Computed values

Compound & Space group & Case & Theory & Remark & Result \\
\hline
β-Si₃N₄(0001) functionalized with 6.0 NH₂ and 6.0 NH per square nanometer & - & reaction N-SiH2(NEt2)* + NH2 → N-SiH(NEt2)* + NH3 (hydrogen abstraction by a radical; following N-H* + SiH2(NEt2)2 → N-SiH2(NEt2)* + HNEt2; the grafted Si is bonded to one NH of the surface), lateral cell size 1.50 nm² & r2SCAN+rVV10 & not checked against measurements & reaction energy (from the separated reactants to the separated products) -0.83 eV; reaction energy (from the separated reactants to the adsorbed products, before desorption) -1.17 eV; desorption energy of the gaseous product 0.33 eV \\
the aqueous cleavage of the Si-O bond of Si(OH)2-O in the ring Si(OH)2O(Si(OH)2O)2 (a cluster model of strained SiO2) by acid hydrolysis with H3O⁺ & - & 3 further explicit waters, etchant at 1 mol/L, an alternative to the lowest path found, associative path & LC-ωPBE-D3(BJ)/SMD//B3LYP-D4 & this method missed its lab check; probably too high, as the hydronium must stay beside the bond & Gibbs energy barrier at 25 °C (largest rise from the reactants or any minimum reached first) 96.0 kJ/mol \\
Mo(110)-(2×1) with 0.5 ML of O in threefold hollow sites & - & N atom (in C2H8NSi; bonded to 2 C and Si, and to Mo of the surface) of reacted SiH3(NMe2) (split into C2H8NSi (on Mo and O) and H (on Mo)), at a coverage of 0.89/nm² & PBEsol ΔSCF on r2SCAN+rVV10 geometries & not checked against measurements; other products may be lower & core-level N 1s binding-energy shift (relative to N bonded to 2 C and Si in gaseous SiH3(NMe2), after adding the adsorbate-free surface's work function) 0.00 eV \\
amorphous In-Zn oxide (In:Zn = 1:1) & - & In atom (bonded to 6 O; 3.93 Å from the defect) at interstitial H (charge -1; as H on metal; nearest metals Zn at 1.7 Å, In at 1.8 Å, Zn at 2.5 Å, In at 2.8 Å and Zn at 3.3 Å) & HSE06 on r2SCAN geometries & such values missed their lab check, which had only other elements; a learned potential made the glass; usually not the lowest form at this charge & quadrupole coupling C_Q of ¹¹⁵In 181 MHz \\
H + Pd system (two neutral atoms in free space) & - & lowest potential curve found, separated-atom asymptote set to zero & scalar-relativistic PBE0 & not checked against measurements & interaction energy (0.05 Å apart) 8670.7 eV; interaction energy (0.07 Å apart) 5417.5 eV; interaction energy (0.1 Å apart) 3155.7 eV; interaction energy (0.125 Å apart) 2180.4 eV; interaction energy (0.15 Å apart) 1581.1 eV; interaction energy (0.2 Å apart) 927.9 eV \\
gas-phase reaction Ga(OEt) → Ga(OH) + C2H4 & - & - & transition-state theory on r2SCAN-D4//PBE0-D3(BJ) & not checked against measurements & log10 of the high-pressure rate constant in s⁻¹ (200 °C) -14.6; log10 of the high-pressure rate constant in s⁻¹ (300 °C) -9.6; log10 of the high-pressure rate constant in s⁻¹ (400 °C) -6.1 \\
the gas-phase dissociation AsFCl2 → AsCl2 + F & - & - & CCSD(T)//ωB97X-D3(BJ) & not checked against measurements & bond dissociation energy at 0 K 4.56 eV \\
Ar + Sb system (two neutral atoms in free space) & - & lowest state found, head-on (180° c.m. scattering), c.m. energies & scalar-relativistic Hartree-Fock & not checked against measurements & distance of closest approach (at 1 eV) 2.789 Å; distance of closest approach (at 3 eV) 2.341 Å; distance of closest approach (at 10 eV) 1.808 Å; distance of closest approach (at 30 eV) 1.477 Å; distance of closest approach (at 100 eV) 1.140 Å; distance of closest approach (at 300 eV) 0.847 Å \\
Rh & Fm3̄m, cubic & close-packed B-type step (triangular microfacet) on the (111) surface, not reconstructed, height of one monolayer & r2SCAN+rVV10 on rescaled PBEsol geometries & this method missed its lab check; run without spin, though a magnetic state lies lower & step formation energy per length (extrapolated to an isolated step from terraces 5.4 to 14.6 Å wide) 188.1 meV/Å \\
gaseous Se(NCO)2 & - & name: bis(isocyanato)selenium & ωB97M-V//ωB97X-D3(BJ) & not checked against measurements & vertical ionization energy 9.24 eV; adiabatic ionization energy 8.79 eV; vertical electron affinity 0.09 eV; adiabatic electron affinity 2.22 eV; anion vertical detachment energy 3.98 eV \\
amorphous HfO₂ with 6.7 OH per 100 Å² of surface & - & reaction O-[C6H11]* + Ru(EtCp)2 → O-Ru(EtCp)* + [C6H11]EtCp (Ru(EtCp)2 = bis(ethylcyclopentadienyl)ruthenium) at a full inhibitor layer of 3-hexyne (bound by hexyne + H* → C6H11*; 2.5 per nm²), less one molecule per cell,, slab cell with a surface area of 1.19 nm² & r2SCAN+rVV10 & not checked against measurements; one patch of a glass that a learned potential made & transition-state energy (relative to the separated reactants) 2.45 eV; reaction energy (from the separated reactants to the adsorbed products) 1.51 eV; reaction energy (from the separated reactants to the separated products) 2.71 eV \\
surface decomposition of CH₃CCH₂* to CH₂CCH₂* + H* on the Al termination of RuAl(100) & - & - & rev-vdW-DF2 & not checked against measurements & reaction energy (each species adsorbed separately) 0.11 eV \\